First-principles data

GeS2 glass, one HCl molecule, TS geometry at one supercell's bottleneck, centred 2.37 Å from the nearest atom of the empty host, with a closest H–S contact of 2.01 Å | r2SCAN+rVV10 (remark: a learned potential made the glass; for the intact gas, which may also react with the glass) | Bader charge of the molecule -0.09 e | bond length in the molecule 1.328 Å | largest displacement of an atom of the glass 0.91 Å | strain energy of the glass 0.48 eV
SiOₓ (amorphous, x = 1.5, cell formula Si44O66), one N2 molecule, at one cell's bottleneck, in a ring of 8 Si and 6 O atoms, centred 2.07 Å from the nearest atom of the undisturbed glass, closest contact N to O 2.44 Å, at the transition state | r2SCAN+rVV10 (remark: the glass is a bond-switching model; the top is approximate, as no saddle converged) | Bader charge of the molecule -0.05 e | bond length in the molecule 1.113 Å | largest displacement of an atom of the glass 0.51 Å | strain energy of the glass 0.63 eV
amorphous Y2Si2O7, one N2 molecule, at one cell's lowest site, centred 2.23 Å from the nearest atom of the undisturbed glass, closest contact N to O 2.57 Å, at rest | r2SCAN+rVV10 (remark: a learned potential made the glass; bonds of the glass change) | Bader charge of the molecule -0.11 e | bond length in the molecule 1.114 Å | largest displacement of an atom of the glass 0.55 Å | strain energy of the glass 0.23 eV
MgSiO3 glass, one N2 molecule, at one cell's bottleneck, in a ring of 3 Mg, 3 Si and 6 O atoms, centred 1.86 Å from the nearest atom of the undisturbed glass, closest contact N to O 2.41 Å, at the transition state | r2SCAN+rVV10 (remark: a learned potential made the glass; bonds of the glass change; one of the path's saddles is unconfirmed, so the barrier may be too low; a lower path may be missing) | Bader charge of the molecule -0.14 e | bond length in the molecule 1.117 Å | largest displacement of an atom of the glass 1.57 Å | strain energy of the glass 2.58 eV
Hf2Si2O5N2 glass, one N2 molecule, at one cell's bottleneck, in a ring of 2 Hf, 4 Si, 2 N and 4 O atoms, centred 1.79 Å from the nearest atom of the undisturbed glass, closest contact N to O 2.28 Å, at the transition state | r2SCAN+rVV10 (remark: a learned potential made the glass; for the intact gas, which may also react with the glass) | Bader charge of the molecule -0.16 e | bond length in the molecule 1.131 Å | largest displacement of an atom of the glass 0.64 Å | strain energy of the glass 0.95 eV
MgAl2O4 glass, one H2 molecule, solute at rest in its lowest-energy site in one amorphous cell, centred 2.65 Å from the nearest atom of the solute-free host, minimum solute–host separation r(H–O) = 2.46 Å | r2SCAN+rVV10 (remark: a learned potential made the glass) | Bader charge of the molecule -0.02 e | bond length in the molecule 0.748 Å | largest displacement of an atom of the glass 0.06 Å | strain energy of the glass 0.01 eV